Computed values

r²SCAN gives Al₂Ag₁₀La (Fmmm) an average Bader charge of La of 1.60 e, an average Bader charge of Ag of -0.34 e and an average Bader charge of Al of 0.90 e.
r²SCAN gives In₅Y₂Ge (Pmmm) a ΔH_f of -0.50 eV/atom.
r2SCAN+U+rVV10 predicts that Cs3Mo2I9 (P63/mmc) has a ΔH_f of -1.09 eV/atom.
r2SCAN+rVV10 gives La3BiTe2 (Immm) an atomic volume of 34.6 Å³ per atom.